DFT-PBEsol gives Ti3P-type Nb3Si (space group P42/n) a logarithmic mean energy of the phonons that couple of 17.9 meV, a London penetration depth without defects of 110 nm, a coherence length without defects of 722 nm and a product of λ and the phonons' mean square energy of 178 meV².
DFT-PBEsol predicts that SnCoTh (space group P-62m) has a logarithmic mean energy of the phonons that couple of 11.0 meV and a product of λ and the phonons' mean square energy of 27 meV².